Task: estimate the DFT-PBE result for Al2Ga4InYN8 [No. 6] (+2.4% strain applied along the [100] axis).
Answer: hole mass (harmonic mean over directions) 0.857 m_e

Task: estimate the DFT-PBE result for SnCdCs2Cl6 [No. 123].
Answer: hole mass (harmonic mean over directions) 0.202 m_e

Q: What does AM05 give for AlIn4P5 [No. 44] (external pressure of 2 GPa)?
A: The hole mass (harmonic mean over directions) is 0.190 m_e.

Task: estimate the PBE+rVV10L result for GaInS2 [No. 187] ((0001) biaxial strain, ε = +1%).
Answer: hole mass (harmonic mean over directions) 0.308 m_e